Simulation summary

- Ga vacancy with added 3 H near the interface of Al2O3 on As-terminated In0.5Ga0.5As(001), in the In0.5Ga0.5As, 5.4 Å away from interface 1 with Al2O3, top (001) face, arsenic termination: HSE (remark: one site in one model) integrated spin density in charge state +2 0.00 μB
- Ge(111)-2×2 adatom surface, otherwise clean, reaction CH3* + H* → CH4(g) (recombinative desorption) at an adatom and the nearest rest atom (Ge-CH3 and Ge-H), surface cell area 1.66 nm²: r²SCAN+rVV10 (remark: this method missed its lab check on barriers) reaction barrier 2.30 eV, reverse reaction barrier relative to the adsorbed product state 2.12 eV